Simulation summary

formula  symmetry  case  functional  remark  result
Zn3Cd5S8  Cm  -  MACE-MPA-0 (machine-learned potential)  -  transverse acoustic velocity v_T in polycrystalline form 2.148 km/s; Debye temperature from elastic constants 249.5 K
SrRh6Sb3As  P-6m2, hexagonal  Ni incorporated on the Rh sublattice (11-fold site), on 1 of 18 sublattice sites  LDA  doubtful: it includes the strain energy of another functional's geometry  substitution energy 0.7 eV
intermetallic CrRh4  I4/m, tetragonal  -  PBEsol  -  volume 13 Å3/atom
YInAl2  P4/mmm  -  HSEsol  -  DOS within ~0.4 eV of E_F 0.298 states/eV per atom
tantalum niobium germanide TaNb2Ge6  C222, orthorhombic  -  PBEsol  -  calculated band gap 0.0 eV
disodium cyanamide (Na2CN2)  C2/m, monoclinic  (010) slab, film 14.8 angstroms in thickness  LDA  -  E_vac − E_CBM 1.9 eV
MgAg2SnTeSe3  Cm, monoclinic  -  PBEsol  -  volume 28 Å3/atom
Ba8As4SeS  F-43m, cubic  -  PBEsol  -  volume 43 Å3/atom
intermetallic CoRh4PtNi2  Cm, monoclinic  -  r2SCAN  -  theoretical density 12.44 g/cm3; nearest-neighbor distance averaged over all atoms 2.579 Å; unit-cell edge length a 17.24 Å; b lattice parameter 2.656 Å; unit-cell edge length c 4.586 Å; cell angle beta (conventional cell) 95.15 degrees
intermetallic Rh4NiZnIn2  P4/mmm, tetragonal  Sn incorporated on the In sublattice (site 2 of 2), dopant: Sn, 12.5%  PBEsol  -  DOS within ~0.4 eV of E_F 0.722 states/eV per atom; spin polarization P close to the Fermi level -36.25 %; total spin moment per cell 7.005 Bohr magnetons; max. atomic spin moment m_s 0.856 Bohr magnetons
lanthanum cobalt chloride La4CoCl5  C2/m, monoclinic  (010) slab, film 8.7 angstroms in thickness  LDA  -  E_vac − E_CBM 2.5 eV
Li6SnSi2F18  P3, trigonal  -  SevenNet-l3i5+D3(BJ) (machine-learned potential)  -  ΔE_f -3.1 eV atom⁻¹